Task: estimate the DFT-LDA result for ordered HgS0.5Te0.5(11-20) surface in R3m, rhombohedral (8.7 Å thick film).
Answer: calculated lowest direct bandgap 0.637 eV

Task: estimate the r2SCAN meta-GGA result for zinc replacing aluminum (Zn(Al)) (next to 4 Al, 2 Cu and 6 Ti) in Ti2CuAl3 in Cm, monoclinic (with 16.7% zinc).
Answer: mean density of states in a window of roughly ±0.4 eV centred on EF 0.708 states/eV per atom